Simulation summary

Calculations on triclinic K₄SnSb₂F₁₄ in No. 2 with r2SCAN meta-GGA yield an average K Bader charge of 0.91 e, an average Sn Bader charge of 2.82 e, an average Sb Bader charge of 2.22 e and an average F Bader charge of -0.78 e.
With r2SCAN+U, we obtain for orthorhombic Li₂FeScO₄ in No. 74 an average Li Bader charge of 0.91 e, an average Fe Bader charge of 1.86 e, an average Sc Bader charge of 2.04 e and an average O Bader charge of -1.43 e.
Calculations on monoclinic K₂YAcSe₄ in No. 10 with r2SCAN+rVV10 yield an average K Bader charge of 0.80 e, an average Y Bader charge of 1.99 e, an average Ac Bader charge of 1.99 e and an average Se Bader charge of -1.40 e.
With r2SCAN+rVV10, we obtain for tetragonal K₂TeI₂Cl₄ in No. 87 an average K Bader charge of 0.87 e, an average Te Bader charge of 1.54 e, an average I Bader charge of -0.41 e and an average Cl Bader charge of -0.62 e.
Calculations on Ca3VN3 in Cmcm with r2SCAN meta-GGA yield an average Ca Bader charge of 1.43 e, an average V Bader charge of 1.07 e and an average N Bader charge of -1.79 e.
With r2SCAN meta-GGA, we obtain for orthorhombic La₂Pd₃Au in No. 69 an average La Bader charge of 1.63 e, an average Pd Bader charge of -0.79 e and an average Au Bader charge of -0.90 e.
With r2SCAN+rVV10, we obtain for monoclinic KTlSn₂Cl₆ in No. 15 an average K Bader charge of 0.87 e, an average Tl Bader charge of 0.76 e, an average Sn Bader charge of 1.29 e and an average Cl Bader charge of -0.70 e.
With r2SCAN meta-GGA, we obtain for rhombohedral Na₂Zn(CO₃)₂ in No. 148 an average Na Bader charge of 0.89 e, an average Zn Bader charge of 1.47 e, an average C Bader charge of 2.36 e and an average O Bader charge of -1.33 e.
Calculations on orthorhombic C₆H₈BrN in No. 62 with r2SCAN+rVV10 yield an average C Bader charge of 0.16 e, an average H Bader charge of 0.14 e, an average N Bader charge of -1.38 e and an average Br Bader charge of -0.74 e.
Calculations on rhombohedral BaSr₃I₈ in No. 166 with r2SCAN+rVV10 yield an average Ba Bader charge of 1.50 e, an average Sr Bader charge of 1.55 e and an average I Bader charge of -0.77 e.
Calculations on CaLa2Sc2In5 in P4/mbm with r2SCAN meta-GGA yield an average Ca Bader charge of 1.33 e, an average La Bader charge of 1.01 e, an average Sc Bader charge of 1.15 e and an average In Bader charge of -1.13 e.
With r2SCAN+rVV10, we obtain for monoclinic TiTeSe in No. 12 an average Ti Bader charge of 1.59 e, an average Te Bader charge of -0.68 e and an average Se Bader charge of -0.91 e.
Calculations on cubic LaYbZn₂ in No. 225 with r2SCAN meta-GGA yield an average La Bader charge of 1.15 e, an average Yb Bader charge of 1.21 e and an average Zn Bader charge of -1.18 e.
Calculations on orthorhombic HfTa₂N₄ in No. 63 with r2SCAN meta-GGA yield an average Hf Bader charge of 2.36 e, an average Ta Bader charge of 2.35 e and an average N Bader charge of -1.77 e.
With r2SCAN+rVV10, we obtain for monoclinic C₁₂H₁₆Br₂CuN₄O₄ in No. 14 an average N Bader charge of -1.33 e, an average H Bader charge of 0.32 e, an average Cu Bader charge of 1.23 e, an average C Bader charge of 0.43 e, an average O Bader charge of -1.21 e and an average Br Bader charge of -0.73 e.
With r2SCAN+rVV10, we obtain for orthorhombic Rb₂MnSnTe₄ in No. 70 an average Rb Bader charge of 0.82 e, an average Mn Bader charge of 0.93 e, an average Sn Bader charge of 0.71 e and an average Te Bader charge of -0.82 e.
Calculations on tetragonal Y₂Pd₃GaGe₄ in No. 115 with r2SCAN meta-GGA yield an average Y Bader charge of 1.76 e, an average Pd Bader charge of -0.90 e, an average Ga Bader charge of 0.24 e and an average Ge Bader charge of -0.27 e.
With r2SCAN meta-GGA, we obtain for orthorhombic Sc₁₁Ir₄Al₉ in No. 65 an average Sc Bader charge of 1.44 e, an average Ir Bader charge of -2.66 e and an average Al Bader charge of -0.58 e.
With r2SCAN meta-GGA, we obtain for tetragonal Sc₂Ni₂Au in No. 127 an average Sc Bader charge of 1.58 e, an average Ni Bader charge of -0.98 e and an average Au Bader charge of -1.19 e.
Calculations on orthorhombic RbNaGeO₃ in No. 33 with r2SCAN meta-GGA yield an average Rb Bader charge of 0.85 e, an average Na Bader charge of 0.88 e, an average Ge Bader charge of 2.39 e and an average O Bader charge of -1.37 e.
Calculations on AgMgPt2O6 in Cmmm with r2SCAN meta-GGA yield an average Ag Bader charge of 0.96 e, an average Mg Bader charge of 1.77 e, an average Pt Bader charge of 1.60 e and an average O Bader charge of -0.99 e.
With r2SCAN meta-GGA, we obtain for Sr2Cu3AuGa4 in P-4m2 an average Sr Bader charge of 1.38 e, an average Cu Bader charge of -0.47 e, an average Au Bader charge of -1.03 e and an average Ga Bader charge of -0.08 e.
With r2SCAN meta-GGA, we obtain for tetragonal Pd₂PtZn₃ in No. 123 an average Pd Bader charge of -0.46 e, an average Pt Bader charge of -0.69 e and an average Zn Bader charge of 0.54 e.
With r2SCAN meta-GGA, we obtain for NaCl-type cerium monosulfide an average Ce Bader charge of 1.56 e and an average S Bader charge of -1.56 e.
Calculations on orthorhombic Ca₃Zn₆Ga₅ in No. 59 with r2SCAN meta-GGA yield an average Ca Bader charge of 1.36 e, an average Zn Bader charge of -0.26 e and an average Ga Bader charge of -0.51 e.
With r2SCAN meta-GGA, we obtain for monoclinic BeAlH₅ in No. 4 an average Be Bader charge of 1.66 e, an average Al Bader charge of 2.39 e and an average H Bader charge of -0.81 e.
Calculations on orthorhombic RbNiU₂S₄ in No. 63 with r2SCAN meta-GGA yield an average Rb Bader charge of 0.80 e, an average Ni Bader charge of 0.29 e, an average U Bader charge of 1.90 e and an average S Bader charge of -1.22 e.
With r2SCAN meta-GGA, we obtain for Mg3Ga2 in Immm an average Mg Bader charge of 1.48 e and an average Ga Bader charge of -2.22 e.
With r2SCAN meta-GGA, we obtain for YbPdSb in Pnma an average Yb Bader charge of 1.44 e, an average Pd Bader charge of -0.83 e and an average Sb Bader charge of -0.61 e.
Calculations on triclinic C₁₂H₁₄N₂O₄Zn in No. 2 with r2SCAN+rVV10 yield an average N Bader charge of -0.65 e, an average H Bader charge of 0.09 e, an average Zn Bader charge of 1.37 e, an average C Bader charge of 0.30 e and an average O Bader charge of -1.23 e.
Calculations on Sr2CaZn in I4/mmm with r2SCAN meta-GGA yield an average Sr Bader charge of 0.71 e, an average Ca Bader charge of 0.51 e and an average Zn Bader charge of -1.88 e.
Calculations on monoclinic TaVS in No. 14 with r2SCAN meta-GGA yield an average Ta Bader charge of 0.64 e, an average V Bader charge of 0.88 e and an average S Bader charge of -1.51 e.